First-principles data

formula; symmetry; functional; result
GaIn12Sn3; P4/mmm, no. 123; r2SCAN; "mean Bader basin volume (In) 25.7 Å³; mean Bader basin volume (Ga) 23.0 Å³; mean Bader basin volume (Sn) 28.8 Å³"
AlGe3Pt4Sr2; P-4m2, no. 115; r2SCAN; volume 19.6 Å³ per atom
BaZn2Ge2; I4/mmm; r2SCAN; "mean Bader basin volume (Ba) 25.7 Å³; mean Bader basin volume (Zn) 18.2 Å³; mean Bader basin volume (Ge) 23.6 Å³"
Cr2Na3PuS6; C2/m, no. 12; r2SCAN; "sizes of spin moments (with spin-orbit coupling, Cr) 2.89 μB; sizes of spin moments (with spin-orbit coupling, Pu) 4.46 μB; net spin moment (with spin-orbit coupling) 10.85 μB per formula unit"
CClLa2; R-3m, no. 166; r2SCAN; "mean Bader charge (La) 1.49 e; mean Bader charge (C) -2.09 e; mean Bader charge (Cl) -0.88 e"
Br3ClCs6H2; C2/m, no. 12; r²SCAN+rVV10; "electron density of states mass 0.98 m_e; effective density of conduction states at 300 K 2.5e+19 per cm³; distance to the next conduction band 0.33 eV; hole mass 16 m_e; hole density of states mass 12 m_e; effective density of valence states at 300 K 1e+21 per cm³"
AgBiCaF6; P42nm, no. 102; GW (G₀W₀@r²SCAN); theoretical band gap 6.74 eV
Ag2AsGaSe4; I-4, no. 82; r²SCAN+rVV10 shifted to the HSE06 gap; "refractive index at 589 nm (across c) 3.97; refractive index at 589 nm (along c) 3.94"
epsilon-InNi; -; r2SCAN; states at the Fermi level 0.42 per eV per atom
Cs2Sr2BiAs; P4mm; r²SCAN+rVV10; "mean Bader basin volume (Cs) 45.8 Å³; mean Bader basin volume (Sr) 23.2 Å³; mean Bader basin volume (Bi) 68.8 Å³; mean Bader basin volume (As) 58.9 Å³"
Au2PoS; Cm, no. 8; r²SCAN+rVV10; "plasma frequency 1.89 eV; rms Fermi velocity 4.92 ×10⁵ m/s; resistivity times mean free path 71.3 ×10⁻¹⁶ Ω m²; lowest plasma frequency 1.17 eV; highest plasma frequency 2.22 eV; resistivity times mean free path along best axis 53.3 ×10⁻¹⁶ Ω m²"
In2Se2S; C2/m; r²SCAN+rVV10; "electron mass (along b) 0.15 m_e; electron mass (at 9° from the normal to the ab plane) 0.16 m_e; electron mass (at 9° from a) 0.20 m_e"
Al3LaSi2; P6/mmm, no. 191; r2SCAN; "nearest neighbours (Al–Si) 2.60 Å; nearest neighbours (La–Si) 3.29 Å"
K2SeTe; Pnma, no. 62; r²SCAN+rVV10; "field gradient Vzz (K) 1.63 ×10²¹ V/m²; field gradient's asymmetry (K) 0.66; quadrupole coupling size (K) 2.38 MHz; highest NQR line (K) 1.27 MHz; field gradient Vzz (Te) 102 ×10²¹ V/m²; field gradient's asymmetry (Te) 0.01"
As2CuO8Sr2; C2/m, no. 12; r2SCAN; "shear modulus 20.3 GPa; Young's modulus 55.1 GPa; Poisson ratio 0.36; density 4.29 g/cm³; hydrostatic bulk modulus 60.9 GPa; universal anisotropy index 5.3"
Ba2SrCr2O8; P1; r²SCAN+U; "elastic constant (C45) 1.6 GPa; elastic constant (C46) 5.6 GPa; elastic constant (C56) -9.7 GPa"
I5K2Li3; C2/m, no. 12; r²SCAN+rVV10; distance to the next valence band 0.07 eV
AlGaPt; F-43m, no. 216; r2SCAN; "electrons per atom (filled shells, Pt 5d) 9.0; band centre from the Fermi level (filled shells, Pt 5d) -4.22 eV; electrons per atom (filled shells, Ga 4s) 1.1; band centre from the Fermi level (filled shells, Ga 4s) -6.95 eV; electrons per atom (filled shells, Ga 4p) 2.1; band centre from the Fermi level (filled shells, Ga 4p) -3.83 eV"
BaSn4; I4/mmm; r2SCAN; volume 32.6 Å³ per atom
PdPtZr2; Amm2, no. 38; r2SCAN; "width of hyperbolic range 0.00 eV; mean interband ε2 from 800 to 2500 nm 43"
Cs2F5Pt; P4/mmm, no. 123; r2SCAN; volume 22.3 Å³ per atom
NiRhSe4; P2/m, no. 10; r²SCAN+rVV10; "width of hyperbolic range 0.00 eV; mean interband ε2 from 800 to 2500 nm 36"
Ta2CuAu; Pmm2; r2SCAN; "nearest neighbours (Cu–Au) 2.73 Å; nearest neighbours (Ta–Cu) 2.74 Å; nearest neighbours (Ta–Au) 2.76 Å"
Hf3P3Pd4; Pnma, no. 62; r2SCAN; "electrons per atom (filled shells, Hf 5d) 3.1; band centre from the Fermi level (filled shells, Hf 5d) -3.43 eV; electrons per atom (filled shells, Pd 4d) 9.1; band centre from the Fermi level (filled shells, Pd 4d) -4.04 eV; electrons per atom (filled shells, P 3p) 3.7; band centre from the Fermi level (filled shells, P 3p) -5.14 eV"